Simulation summary

We ran r2SCAN on r2SCAN+rVV10 geometries on 2H-WS2 (P63/mmc) with Sb on 2.08% of the S sites (7.7×10²⁰ cm⁻³) (bulk layered crystal, periodic array of neutral dopants, at the undoped r2SCAN+rVV10 lattice) (remark: not checked against measurements) and found that its change from spin-orbit coupling in the Fermi level's depth in the band (undoped host with as many holes in rigid bands) is -0.001 eV.

We ran HSE06 hybrid DFT on an aluminum substitutional on germanium (AlGe) in hexagonal GeO2 (N↑ − N↓ equivalent to 1 μB at q = 0 and 0 μB at q = -1) and found that its transition level above valence band (0/-1) is 1.47 eV and its transition level below conduction band (0/-1) is 4.11 eV.

We ran HSE06-D3(BJ)//r2SCAN+rVV10 on the reaction Hf* + 4 F* + 4 Si(CH3)3(OCH3)(g) → Hf vacancy + Hf(OCH3)4(g) + 4 SiF(CH3)3(g) at a top Hf atom (originally bonded to 6 F) on amorphous HfF4 model (1.39 nm² surface cell) (remark: r2SCAN+rVV10 missed its lab check on which materials etch; one site of one small amorphous model) and found that its overall reaction energy per atom removed is 2.39 eV.

We ran HSE06 ΔSCF on r2SCAN geometries on an O atom (neighbours Ga at 1.84 Å (which has 4 O), Ga at 1.89 Å (4 O), Zn at 2.01 Å (5 O)) in amorphous In-Ga-Zn oxide (In:Ga:Zn = 1:3:6) (defect-free, quenched sample 5) (remark: not checked against measurements; a learned potential made the glass) and found that its core-level O 1s binding-energy shift (relative to its element's mean in the defect-free film) is 0.35 eV.

When vacancy-mediated lithium diffusion in cubic OsAl (Pm-3m) (Al-site substitutional–vacancy pair, vacancy also on the Al site) is calculated with RPBE on r2SCAN geometries (remark: not checked against measurements; a lower, disordered structure isn't counted; in the lowest pair an atom of Os has filled the Al vacancy and left its own site empty), the solute-vacancy binding energy (positive if they attract) is 0.31 eV.

When vacancy-mediated manganese diffusion in orthorhombic TiSi (Pnma) (substituting for Ti, with an Ti vacancy partner, cell setting b < c < a) is calculated with r2SCAN meta-GGA (remark: not checked against measurements), the solute-vacancy binding energy (positive if they attract) is 0.21 eV.

We ran r2SCAN on r2SCAN+rVV10 geometries on intact adsorbed MoF6 on fluorinated hexagonal (wurtzite) ZnO(10-10) with a surface F density of 11.9 nm⁻² (0.75 nm⁻² coverage) (remark: the surface is metastable, as it has a lower form; partly dissociated, with a bond stretched by over 18%; at best metastable, as a reacted form is lower; a bond of the surface opens) and found that its shift of the vacuum level by the adsorbate (relative to the adsorbate-free surface) is -0.04 eV.

We ran PBEsol ΔSCF on r2SCAN+rVV10 geometries on a surface Ta atom (bonded to H and 10 Ta, and to C and Al of the adsorbate; level with the adsorbate-free surface's top heavy atom) beside reacted AlMe2(OiPr) (split into C5H12AlO (on Ta) and H (on Ta)) on clean Ta(110) surface (0.81 nm⁻² coverage) (remark: its lab check passed, but had no case like this; other products may be lower) and found that its core-level Ta 4f7/2 binding energy (from the Fermi level, calibrated to one measured line) is 21.84 eV and its core-level Ta 4f7/2 binding-energy shift (relative to the substrate's own line) is 0.28 eV.

We ran r2SCAN+rVV10 on the reaction F* + H* → HF(g) (recombinative desorption) at neighbouring atoms of two dimers in one row (Ge-F and Ge-H) on clean Ge(001)-(2×1) apart from the reaction site (2.56 nm² surface cell) and found that its F-H distance at the transition state (a bond that the reaction forms) is 1.25 Å, its Ge-H distance at the transition state (a bond that the reaction breaks) is 1.82 Å, its Ge-F distance at the transition state (a bond that the reaction breaks) is 2.02 Å and its lower bound on the transition state's imaginary frequency is 1103 cm-1.

We ran ωB97M-V/C-PCM//B3LYP-D4 on the reaction HF + Hf(OH)(OSiH3)3 → SiH3(OH) + HfF(OH)(OSiH3)2 in aqueous solution (undissociated species, c = 1 mol/L, pure H2O as implicit solvent only) (remark: checked against only a few measurements) and found that its Gibbs energy of reaction at 25 °C is -28.4 kJ/mol.

When the reaction CH3* + H* → CH2* + H2(g) (elimination from an adsorbed fragment; the group's H leaves with the other site's H) at two neighbouring atoms of a step's edge (C-CH3 and C-H) on H-precovered 4H-SiC(0001) surface with bilayer steps, bare only where the reaction needs open sites (2.62 nm² surface cell) is calculated with HSE06-D3(BJ)//r2SCAN+rVV10 (remark: not checked against measurements; a lower path may exist; the saddle may be that of another motion), the activation barrier is 4.35 eV and the reverse barrier (from the adsorbed products) is 0.33 eV.

When an Ta-terminated TaN(111) / HfO2 (001) (monoclinic, space group P21/c) / Ta-terminated TaN(111) capacitor with shorted electrodes (8 cation planes thick, clamped to the polar phase's lattice, twofold axis a along the polar phase's long axis, rock-salt TaN strained to fit the film, abrupt single-domain model) is calculated with PBEsol with a finer k-mesh on r2SCAN+rVV10 geometries (remark: not checked against measurements; an electrode reconstructed in the reference capacitor), the energy relative to the same capacitor with a polar film is -17 meV per formula unit.

We ran r2SCAN meta-GGA on V segregated at the Σ5 (210)[001] symmetric tilt grain boundary in fcc Cu (solute on the Cu site 2.6 Å away from the interface plane, boundary area of 0.86 nm² per solute atom) (remark: this method missed its lab check) and found that its segregation energy from a substitutional site in bulk Cu (negative if bound) is -0.05 eV.

We ran B2GP-PLYP-D3(BJ)//ωB97X-D3(BJ) on gaseous TiH3 (name: titanium trihydride) (remark: this method's mean absolute error is over its lab check's limit) and found that its adiabatic electron affinity is 1.09 eV.

When the fourth transition state in the aqueous cleavage of the Si-O bond of Si(NH2)(OH)2-OSiH3 (a cluster model of silicon oxynitride) by H3PO4 with H3O⁺ (3 further explicit waters, etchant at 1 mol/L, its parts already together, associative path; at this point: Si-O breaks and H transfer) is calculated with ωB97M-V/SMD//B3LYP-D4, the Si-O Wiberg bond order (bond to the leaving group) is 0.69, the intrinsic atomic orbital charge on the central Si is 1.86 e and the intrinsic atomic orbital charge on the leaving O is -1.02 e.

When planar-constrained layered-hexagonal ZnO:S (S on 4.17% of anion sites) (Zn48O46S2 supercell, zero stress) is calculated with r2SCAN+rVV10, the volume per cation site is 23.00 Å³ and the c/a ratio is 1.320.